Calculated properties

With transition-state theory on r2SCAN+rVV10, we obtain for bis(cyclopentadienyl)dimethylhafnium adsorbed on clean Ru(0001) surface (A = 1.01 nm² per cell) an Arrhenius activation energy of molecular desorption at 250 °C of 1.95 eV, a log10 of the frequency factor for molecular desorption in s⁻¹ at 250 °C of 17.9, a log10 of the molecular desorption rate constant in s⁻¹ at 150 °C of -5.3, a log10 of the molecular desorption rate constant in s⁻¹ at 250 °C of -0.9, a log10 of the molecular desorption rate constant in s⁻¹ at 350 °C of 2.1 and a log10 of the molecular desorption rate constant in s⁻¹ at 450 °C of 4.2.
Calculations on a C atom (in C8H11O2Si; bonded to 2 C and Si) of reacted SiPh(OMe)3 (split into C8H11O2Si (on O) and CH3O (on Si)) on dehydrated amorphous SiO₂ with strained, exposed Si sites and 1.4 free OH/nm² (coverage = 0.69/nm2) with r2SCAN ΔSCF on r2SCAN+rVV10 geometries (remark: not checked against measurements; one small patch, and a learned potential made the glass; the surface is metastable, as it has a lower form; other products may be lower) yield a core-level C 1s binding-energy shift (relative to C bonded to 2 C and Si in gaseous SiPh(OMe)3) of -0.57 eV, an initial-state part of the C 1s shift (relative to C bonded to 2 C and Si in gaseous SiPh(OMe)3) of -0.06 eV and a final-state (screening) part of the C 1s shift (relative to C bonded to 2 C and Si in gaseous SiPh(OMe)3) of -0.51 eV.
Calculations on the reaction N-H* + RuCp2 → N-Ru(C5H5)* + CpH (RuCp2 = bis(cyclopentadienyl)ruthenium) at a full inhibitor layer of acetic acid (bound by AcOH + NH2* → C2H3O2* + NH3; 4.3 per nm²), less one molecule per cell, on a-Si₃N₄ with an areal density of 4.3 per nm² for NH₂ and 4.3 per nm² for NH (1.16 nm² slab cell, gas phase at 10 Pa) with transition-state theory on rev-vdW-DF2//r2SCAN+rVV10 (remark: not checked against measurements; its edge-sharing tetrahedra may be unusually reactive; one patch of a glass that a learned potential made; the slab has a lower form; with estimated vibrations) yield a common logarithm of the net per-site reaction rate in s⁻¹ at 150 °C, competition from other reactions ignored of -31.9, a common logarithm of the net per-site reaction rate in s⁻¹ at 250 °C, competition from other reactions ignored of -25.9 and a common logarithm of the net per-site reaction rate in s⁻¹ at 350 °C, competition from other reactions ignored of -21.8.
Calculations on an O atom (bonded to 1 In and 3 Zn at 1.99 to 2.08 Å) in amorphous phase of In-Ga-Zn-O with 3:1:2 cation stoichiometry (non-defective cell, melt-quench realization 6) with r2SCAN meta-GGA (remark: such values missed their lab check; a learned potential made the glass; the sign means little, as η is near 1) yield a ¹⁷O quadrupolar coupling constant C_Q of 2.39 MHz and an asymmetry parameter of the nuclear quadrupole interaction of 0.93.
With HSE06 hybrid DFT, we obtain for N incorporated on the O sublattice (N_O) in ferroelectric orthorhombic hafnium oxide (charge 0, spin 1/2, on the O site with 3 Hf at a mean 2.10 Å, about C1 symmetry, nucleus: N with 3 Hf at 2.10 to 2.18 Å, part of the defect and with the most spin) (remark: the electron may be partly the host's own) an isotropic ¹⁴N hfcc of 18.8 MHz, a nitrogen-14 anisotropic hyperfine parameter (A∥ − a)/2 of 37.0 MHz, a ¹⁴N nuclear quadrupole coupling constant of 6.11 MHz, a nuclear quadrupole coupling asymmetry η of 0.14, a net unpaired spin inside the atomic Voronoi polyhedron of 0.841 electrons and a spin-up minus spin-down s occupation in the atom's PAW sphere of 0.017 electrons.
With ωB97M-V//ωB97X-D3(BJ), we obtain for the gas-phase electron-impact dissociative ionization WF₅Cl + e⁻ → F⁺ + WF₄Cl + 2e⁻ (remark: not checked against measurements) a thermodynamic threshold energy at 0 K of 21.96 eV.
With r2SCAN+rVV10, we obtain for CoCp(CO)2 adsorbed on hydroxylated hexagonal La2O3(0001), with 10.0 OH per nm² (non-dissociative adsorption, θ = 0.83 nm⁻²) (remark: not checked against measurements; one of several forms of this termination; the surface is metastable, as it has a lower form; a bond of the surface opens) an electronic adsorption energy ΔE_ads, exothermic negative of -1.36 eV.
Calculations on the etch step (*Si)2SnF2 + F2(g) → (*Si)SnF3 + *SiF (F2 breaking the Sn-Si back bond; once the site has reacted with 1 F2; Sn in place of the reacting Si atom) on Si(100)-(2×1):F with one F per dimer atom (simulation cell of 1.18 nm²) with r2SCAN+rVV10 yield a length of the newly formed Sn–F bond in the product of 2.00 angstrom and a length of the newly formed Si–F bond in the product of 1.67 angstrom.
With r2SCAN meta-GGA, we obtain for an In atom (bonded to 5 O at 2.12 to 2.18 Å) in low-density amorphous InGaZnO₄ (4.75 g/cm³) (non-defective cell, melt-quench realization 3) (remark: such values missed their lab check, which had only other elements; a learned potential made the glass) a C_Q(¹¹⁵In) of -39 MHz and an asymmetry parameter of the nuclear quadrupole interaction of 0.38.
With HISS, we obtain for an O vacancy near the SiO₂/polar-GaN interfaces (2.7 Å from the N-face GaN (0001̄) interface (interface 2) into the amorphous SiO₂, bonded to 2 Si, EF at the GaN VBM, O₂-molecule reservoir) (remark: one site in one model; not converged with the cell's size; not checked against measurements) a ΔEf, charge state +2 of -1.23 eV.
With GGA-PBEsol, we obtain for t-phase (P42/nmc) ZrO₂ with La and Ge dopants on 12.5% and 6.25% of the cation sites and compensating vacancies on 3.12% of the O sublattice (fully relaxed, single Zr₂₆La₄Ge₂O₆₂ SQS) (remark: the same calculation in r2SCAN+rVV10 missed its lab check; the polar phase is strongly distorted; a more distorted form of the stress-free polar phase is lower; the tetragonal cell is distorted, and is tetragonal only on average) an energy difference from the polar Pca2_1 phase, E − E(Pca2_1) of -57.2 meV per formula unit.
Calculations on chlorine substituting for oxygen in amorphous indium gallium zinc oxide (In:Ga:Zn = 1:3:2) (charge -1, as a chloride ion, with two electrons trapped near it, with Cl bonded to Zn at 2.39 Å, Ga at 2.64 Å) with r2SCAN meta-GGA (remark: a learned potential made the glass; the ion has left its site, so it's more like an interstitial near a neutral vacancy) yield a highest local vibrational mode frequency of the defect (harmonic, frozen host) of 209 cm⁻¹ and a Bader effective charge of that Cl of -0.69 e.
With RPBE//rev-vdW-DF2, we obtain for epsilon-Cu₁₅Si₄ a ΔHf of -0.06 eV atom⁻¹.
Calculations on free-standing monolayer h-BN with a four-atom hole (one N and its three neighbours) whose 6 rim atoms are replaced by O (in a periodic sheet of 68 atoms) with r2SCAN+rVV10 yield a total magnetic moment μ_tot (spin contribution) of 0.00 Bohr magnetons, a radius of the widest straight channel through the sheet (to the nuclei) of 2.55 Å, an out-of-plane buckling of 0.01 Å and a largest displacement of an atom as the defect relaxes of 0.10 Å.
Calculations on MoO2Cl2 adsorbed on a full inhibitor layer of isopropanol (bound by iPrOH → C3H7O* + ½ H2; 3.9 per nm²) on bare Mo(110) (1.54 nm² cell, gas at 10 Pa) with transition-state theory on r2SCAN+rVV10 (remark: not checked against measurements; with estimated vibrations) yield a log10 of the equilibrium fractional coverage by the intact molecule at 400 °C, ignoring reactions of -6.2.
Calculations on the C interstitial (Cᵢ) in cubic copper in Fm3̄m (C at the most stable site, with 6 Cu neighbors, diamond reference) with r2SCAN+rVV10 on rescaled r2SCAN geometries (remark: the same calculation in r2SCAN missed its lab check on heats of solution) yield a heat of solution without zero-point correction of 2.66 eV.
Calculations on a Cl atom (in Cl3Ge; bonded to Ge, and to Al of the surface) of reacted GeCl4 (split into Cl3Ge (on Al and O) and Cl (on Al)) on Al₂O₃(0001) (α phase, clean surface) (coverage = 0.73/nm2) with r2SCAN ΔSCF on r2SCAN+rVV10 geometries (remark: not checked against measurements; other products may be lower) yield a Cl 2p3/2 binding energy shift relative to Cl bonded to Ge in gas-phase GeCl₄ of -0.78 eV, a Cl 2p3/2 BE shift, initial-state part (reference: Cl bonded to Ge in gas-phase GeCl₄) of 0.29 eV and a screening term in ΔEB(Cl 2p3/2) relative to Ge-bound Cl in GeCl₄(g) of -1.07 eV.
Calculations on La-doped wurtzite Al₀.₇₅Sc₀.₂₅N with La on 16.7% of cation sites (fully relaxed, single Al₂₈Sc₁₂La₈N₄₈ SQS) with r2SCAN meta-GGA (remark: not checked against measurements) yield an a-axis lattice constant of 3.370 angstrom and a c-axis lattice constant of 5.220 angstrom.
With transition-state theory on PBE0-D3(BJ) on r2SCAN+rVV10 geometries, we obtain for one N2 molecule in amorphous Al2SiO5 (remark: not checked against measurements; a learned potential made the glass; uncertain by an order of magnitude or more; a real film may be far more permeable; in some cells a lower path may be missing, or the top is approximate, as no saddle converged) a log10 permeability in mol/(m s Pa) at 25 °C (dilute-gas limit, median of 5 cells) of -65.6, a log10 permeability in mol/(m s Pa) at 200 °C (dilute-gas limit, median of 5 cells) of -47.2, a log10 permeability in mol/(m s Pa) at 400 °C (dilute-gas limit, median of 5 cells) of -37.8 and a log10 permeability in mol/(m s Pa) at 900 °C (dilute-gas limit, median of 5 cells) of -28.2.
With HSE06 on r2SCAN geometries, we obtain for an O atom (bonded to 2 In and 2 Zn; 3.51 Å from the defect) at an O vacancy (charge 0; the missing O was bonded to 2 In and 2 Zn; nearest metals In at 2.0 Å, Zn at 2.0 Å, Zn at 2.1 Å, In at 2.4 Å and Zn at 3.4 Å) in amorphous In-Zn oxide (In:Zn = 1:2) (remark: such values missed their lab check; a learned potential made the glass; it may ionize in a larger cell) a ¹⁷O quadrupolar coupling constant C_Q of 2.23 MHz.
With HISS, we obtain for interstitial H in amorphous In-Zn-O with an In/Zn atomic ratio of 2/1 (168-atom model no. 2, EF = E_CBM, chemical potential from ½H₂) (remark: a learned potential made the glass; not checked against measurements) a lowest defect formation energy over all sites, charge state +1 of -1.45 eV and a lowest formation energy over sites at charge -1, considering only hydride configurations at -1 of 0.44 eV.
Calculations on polar orthorhombic (Pca21) Hf0.5Zr0.5O2 with Y on 3.12% of the cation sites, Gd on 3.12% of the cation sites and compensating vacancies on 1.56% of the O sites (stress-free, one quasi-random Hf15Zr15YGdO63 cell, single domain, axis 1 the long one and 3 along the polarization as counted from fluorite) with r2SCAN+rVV10 (remark: not checked against measurements) yield an elastic constant C44 of 87 GPa, an elastic constant C55 of 83 GPa and an elastic constant C66 of 118 GPa.
With r2SCAN meta-GGA, we obtain for Pd incorporated on the Ni sublattice (Pd_Ni) in cubic nickel monoaluminide in Pm3̄m a relaxation volume in a 216-site supercell of 5.6 Å3, a shortest defect–Al distance of 2.54 angstrom and a Bader charge of the Pd defect atom of -2.33 e.
Calculations on a suspended (010)-oriented film, 0.54 nm in thickness, of orthorhombic platinum silicide in Pnma (3 ML thick) with r2SCAN meta-GGA yield a separation of atomic planes 1 and 2 from the top after relaxation of 1.679 angstrom and a separation of atomic planes 2 and 3 from the top after relaxation of 1.679 angstrom.